Relaxed structures from a DFT study of Cu on Al's site in Al2O3 (R-3c)

They can include metastable forms and reference structures, such as a clean host or a free molecule. Learned potentials proposed many of the starting structures, and made any amorphous part.

A periodic cell (Al75CuO114, charge -1, net moment 1 μB), relaxed in HSE06:
190
Lattice="4.7596 10.9917 -4.3321 7.1393 -9.6178 -4.3321 -11.8989 -1.374 -4.3321" pbc="T T T"
Al 0.003 -0.006 -11.076
Al 0.006 -2.777 -10.597
Al -2.374 1.373 -10.598
Al 2.378 1.373 -10.592
O -3.108 -2.863 -9.752
O -0.725 -1.267 -9.752
O 4.023 -1.263 -9.752
O 6.204 0.005 -9.753
O -3.108 -5.389 -9.745
O -0.913 -4.143 -9.716
O 1.655 -2.866 -9.745
O -3.309 -0.003 -9.75
O 1.458 0 -9.748
O -0.724 1.269 -9.733
O 4.023 1.263 -9.747
O -3.106 2.858 -9.749
O 1.651 2.862 -9.748
O -0.92 4.125 -9.744
O -3.105 5.383 -9.746
Al -4.759 -5.494 -8.906
Al 0.005 -5.505 -8.896
Al -2.379 -1.377 -8.92
Al 2.376 -1.377 -8.906
Al 7.152 -1.35 -8.89
Al -4.757 2.744 -8.907
Al 0.001 2.749 -8.903
Al 4.756 2.747 -8.904
Al -2.375 6.871 -8.902
Al -4.768 -8.247 -8.424
Al -2.373 -4.125 -8.426
Al 2.377 -4.125 -8.425
Al -4.765 -0.008 -8.425
Al -0.003 0.001 -8.431
Al 4.759 -0.007 -8.42
Al -2.375 4.121 -8.426
Al 2.378 4.126 -8.423
Al -4.76 8.239 -8.428
Cu 9.511 -0.007 -8.339
O -3.829 -9.614 -7.58
O -1.649 -8.355 -7.58
O -6.413 -8.333 -7.585
O -4.032 -6.758 -7.581
O 0.725 -6.759 -7.58
O -6.216 -5.492 -7.58
O -1.46 -5.502 -7.572
O 3.303 -5.494 -7.581
O -4.029 -4.235 -7.583
O 0.73 -4.239 -7.575
O 5.487 -4.24 -7.579
O -6.415 -2.64 -7.573
O -1.651 -2.637 -7.583
O 3.097 -2.641 -7.58
O 7.868 -2.638 -7.577
O -3.837 -1.378 -7.582
O 0.919 -1.374 -7.584
O 5.633 -1.403 -7.584
O -6.414 -0.11 -7.572
O -1.652 -0.113 -7.587
O 3.103 -0.113 -7.582
O -4.031 1.481 -7.585
O 0.73 1.487 -7.582
O 5.462 1.495 -7.577
O 10.277 1.562 -7.554
O -6.213 2.746 -7.582
O 8.053 2.745 -7.585
O -1.455 2.75 -7.582
O 3.292 2.753 -7.58
O -4.019 4.001 -7.58
O 0.728 4.012 -7.58
O 5.486 4.013 -7.583
O -6.357 5.582 -7.584
O -1.647 5.608 -7.58
O 3.109 5.606 -7.582
O -3.826 6.871 -7.581
O 0.92 6.865 -7.588
O -6.401 8.134 -7.586
O -1.647 8.133 -7.581
O -4.029 9.729 -7.583
O 10.546 -1.497 -7.543
O 7.701 -0.124 -7.538
Al -7.141 -6.868 -6.742
Al -2.382 -6.872 -6.737
Al 2.38 -6.87 -6.741
Al -0.001 -2.75 -6.738
Al 4.747 -2.757 -6.739
Al 9.525 -2.754 -6.741
Al -4.76 -2.749 -6.737
Al -7.138 1.375 -6.738
Al -2.378 1.373 -6.743
Al 2.377 1.374 -6.74
Al 7.119 1.378 -6.739
Al -4.742 5.49 -6.741
Al 0.003 5.501 -6.734
Al 4.759 5.498 -6.736
Al -2.38 9.618 -6.736
Al 2.377 -9.612 -6.272
Al -4.759 -5.495 -6.258
Al -0.003 -5.497 -6.253
Al 4.758 -5.5 -6.255
Al -7.138 -1.373 -6.254
Al -2.38 -1.376 -6.265
Al 2.375 -1.374 -6.258
Al 7.118 -1.361 -6.257
Al -9.517 2.746 -6.258
Al -4.757 2.744 -6.259
Al 0.001 2.751 -6.258
Al 4.752 2.751 -6.258
Al -2.373 6.874 -6.254
Al 2.382 6.88 -6.256
Al 7.138 6.871 -6.253
O 4.018 -9.648 -5.52
O 1.64 -8.127 -5.422
O 6.421 -8.126 -5.421
O -0.925 -6.871 -5.412
O 3.834 -6.864 -5.415
O -3.109 -5.607 -5.414
O 1.648 -5.606 -5.415
O 6.412 -5.604 -5.418
O -5.486 -4.01 -5.415
O -0.73 -4.011 -5.416
O 4.028 -4.012 -5.415
O 1.456 -2.751 -5.42
O -8.056 -2.749 -5.415
O -3.303 -2.749 -5.421
O 6.211 -2.748 -5.411
O -10.233 -1.48 -5.425
O -5.488 -1.485 -5.417
O -0.728 -1.488 -5.426
O 4.019 -1.489 -5.407
O -7.868 0.112 -5.412
O -3.107 0.113 -5.427
O 1.649 0.118 -5.424
O 6.386 0.113 -5.38
O -10.438 1.377 -5.414
O -5.684 1.372 -5.421
O -0.92 1.377 -5.425
O 3.831 1.375 -5.413
O -7.866 2.631 -5.413
O -3.103 2.638 -5.422
O 1.651 2.64 -5.415
O 6.404 2.637 -5.415
O -5.479 4.225 -5.406
O -0.727 4.236 -5.415
O 4.032 4.232 -5.414
O -3.297 5.495 -5.415
O 1.46 5.495 -5.416
O 6.223 5.489 -5.421
O 4.039 6.748 -5.42
O -0.727 6.762 -5.411
O 1.633 8.342 -5.434
O 6.42 8.355 -5.416
Al 4.757 -8.276 -4.585
Al -2.379 -4.116 -4.567
Al 2.375 -4.122 -4.571
Al -9.519 0 -4.573
Al -4.754 0 -4.576
Al -0.003 -0.001 -4.58
Al 4.748 -0.001 -4.563
Al -2.377 4.12 -4.571
Al 2.382 4.125 -4.571
Al 4.736 8.264 -4.578
Al 2.383 -6.874 -4.095
Al -4.751 -2.74 -4.086
Al -0.006 -2.741 -4.086
Al 4.759 -2.747 -4.091
Al -7.139 1.371 -4.093
Al -2.381 1.369 -4.093
Al 2.379 1.376 -4.094
Al 0.001 5.506 -4.09
Al 4.768 5.506 -4.087
O -1.658 -2.861 -3.258
O -4.029 -1.257 -3.26
O 0.759 -1.254 -3.288
O -6.222 0 -3.253
O -1.444 0.006 -3.276
O -4.049 1.282 -3.287
O 0.735 1.27 -3.254
O -1.652 2.858 -3.251
O 3.105 -5.382 -3.249
O 0.922 -4.119 -3.25
O 3.112 -2.863 -3.249
O 3.304 0.001 -3.25
O 3.109 2.854 -3.248
O 0.921 4.123 -3.25
O 3.113 5.365 -3.244
Al 2.381 -1.377 -2.409
Al 0 2.749 -2.406
Al -2.366 -1.353 -2.345
Al 0.015 0.003 -1.944
O -0.838 -1.391 -1.188
